Simulation summary

[r2SCAN with spin–orbit coupling] BaCuLaS3 in Pnma, No. 62: spin-orbit-induced spin splitting in the valence band = 0.00 meV, spin-splitting parameter α of the valence band = 0.00 eV Å, spin splitting ΔCB = 0.00 meV, coefficient α of the linear-in-k spin splitting in the conduction band = 0.00 eV Å
[r2SCAN with spin–orbit coupling] double perovskite Ca2LuNbO6: spin-orbit-induced spin splitting in the valence band = 0.00 meV, spin-splitting parameter α of the valence band = 0.00 eV Å, spin splitting ΔCB = 0.00 meV, coefficient α of the linear-in-k spin splitting in the conduction band = 0.00 eV Å
[r2SCAN with spin–orbit coupling] Ga2SSe2 in Cc, No. 9: spin-orbit-induced spin splitting in the valence band = 11 meV, spin-splitting parameter α of the valence band = 0.14 eV Å, spin splitting ΔCB = 0.00 meV, coefficient α of the linear-in-k spin splitting in the conduction band = 0.19 eV Å
[r2SCAN with spin–orbit coupling] Ag2Cs2Te4Zr in C222, No. 21: spin-orbit-induced spin splitting in the valence band = 13 meV, spin-splitting parameter α of the valence band = 0.19 eV Å, spin splitting ΔCB = 0.00 meV, coefficient α of the linear-in-k spin splitting in the conduction band = 0.16 eV Å